## monoclinic ZrO2 (space group P21/c), Nb on Zr's site next to interstitial H, charge -1, C1 symmetry
RPBE at r²SCAN's lattice results
bond length H-Nb (at the defect): 1.792 Å